## trigonal As2 Se6 Sn1 Tl2 (P-3)
r2SCAN+rVV10 results
density-of-states mass of conduction electrons: 0.40 m_0
effective density of states in the conduction band at 300 K: 6.3e+18 cm^-3
energy separation to the next conduction band: 1.03 eV
effective mass (holes): 0.87 m_0
m_dh*: 3.6 m_0
hole effective density of states (Nv) at 300 K: 1.7e+20 cm^-3

## monoclinic F2 O2 Zn1 (P2/c)
r2SCAN+rVV10 results
hole mass parallel to the c-axis: 12 m_0

## monoclinic Cu1 Ge1 Y2 (P21/m)
r2SCAN meta-GGA results
zz component of the Cu electric-field-gradient tensor in its principal axis system: 7.88 ×10²¹ V/m²
η of the EFG at Cu: 0.27
magnitude of C_Q(Cu): 41.9 MHz
highest-frequency Cu NQR line: 21.2 MHz
zz component of the Ge electric-field-gradient tensor in its principal axis system: -0.67 ×10²¹ V/m²
η of the EFG at Ge: 0.13

## rhombohedral O2 Rb1 Tl1 (R-3m)
r2SCAN meta-GGA results
band gap pressure coefficient: 45.3 meV/GPa
computed hydrostatic deformation potential of the gap (dE_g/dlnV): -3.76 eV
computed hydrostatic deformation potential of the lowest direct gap (dE/d ln V): -4.06 eV
bulk modulus: 83.0 GPa

## hexagonal Ag1 As2 Hf6 (P-62m)
r2SCAN meta-GGA results
unscreened Drude plasma energy: 3.35 eV
minimum unscreened ħω_p over polarizations: 2.15 eV
ħω of the lowest plasmon: 18.01 eV
solar absorptance of an opaque sample: 45 %
VLT (10 nm film): 22 %
bandwidth of hyperbolic dispersion: 0.00 eV

## Gd(OH)2Br (P21/m)
r2SCAN+rVV10 results
Curie–Weiss θ: -2.2 K

## triclinic C11H14Cl2F4N2OOs (P-1)
r2SCAN+rVV10 results
N 2p electron count per atom (filled states): 2.5
barycentre of the filled part of the N 2p band referenced to the valence band edge E_v: -7.70 eV
H 1s electron count per atom (filled states): 0.6
barycentre of the filled part of the H 1s band referenced to the valence band edge E_v: -7.59 eV
Os 5d electron count per atom (filled states): 5.6
barycentre of the filled part of the Os 5d band referenced to the valence band edge E_v: -3.85 eV

## cubic Co12 Ni17 (I-43m)
r2SCAN meta-GGA results
J_s: 1.27 T
spin polarization at the Fermi level: -67 %